DFT results

[GGA-PBEsol] AlRh in Pm-3m, randomly distributed Ti_Al substitutional defects, 2.8 defects per 100 lattice sites, i.e. 6% of the Al sublattice: shortest distance from Ti to the nearest Ti = 3.06 Å, shortest distance from Ti to the nearest Al = 2.94 Å, shortest distance from Ti to the nearest Rh = 2.56 Å, shortest distance from Al to the nearest Al = 2.96 Å, shortest distance from Al to the nearest Rh = 2.56 Å, shortest distance from Rh to the nearest Rh = 2.96 Å